Simulation summary

monoclinic HfO2 [P21/c], Cd on Hf's site, net spin 2 μB at charge +2 and 1 μB at charge +1 / HISS (remark: the same atoms are lower as another defect; such values missed their lab check) / relaxation energy (charge +2, from the geometry of charge +1): 1.26 eV / Huang Rhys factor (charge +2, from the geometry of charge +1): 40 / effective phonon energy (charge +2, along the +2/+1 configuration coordinate): 27 meV / relaxation energy (charge +1, from the geometry of charge +2): 1.40 eV / Huang Rhys factor (charge +1, from the geometry of charge +2): 41 / effective phonon energy (charge +1, along the +2/+1 configuration coordinate): 30 meV